Computed values

## SnPbCs2Br2Cl4 (I4/mmm)
DFT (r2SCAN) results
E_f: -1.63 eV per atom

## Hg3Mg3Se4S2 (Cm)
PBE+D3(BJ) results
remark: doubtful: it includes the strain energy of another functional's geometry
E_f: -0.72 eV per atom